r²SCAN gives a Be–Ti defect pair (Be<sub>Si</sub>–Ti<sub>Si</sub>) in 4H-SiC (P6<sub>3</sub>mc, #186) (lowest-energy configuration for each charge state) (remark: the spin is unsure; not checked against measurements) an Ω<sub>rel</sub> at q = 0 of 4.0 Å^3, a rate of change of formation energy with (001) in-plane biaxial tensile strain at charge 0 of -132 meV/%, a strain sensitivity of the defect formation energy under [100] uniaxial tensile stress, signed minimum over orientations (q = 0) of -60 meV/% and a strain derivative of the defect formation energy for uniaxial stress along [100] (tensile strain positive), charge state 0, maximum over defect orientations of -38 meV/%. DD-r2SCAN predicts that a Si–W defect pair (Si<sub>Hf</sub>–W<sub>Hf</sub>) in monoclinic HfO<sub>2</sub> (lowest-energy configuration for each charge state) (remark: not checked against measurements) has an Ω<sub>rel</sub> at q = 0 of -2.7 Å^3.